DFT results

DFT-r2SCAN run on orthorhombic HfRb₂O₃(011) (Pnma, No. 62) finished: ionization potential (IP) = 3.3 eV
DFT-r2SCAN run on tetragonal CdMgS₂(112) (P-4m2, No. 115) finished: ionization potential (IP) = 6.5 eV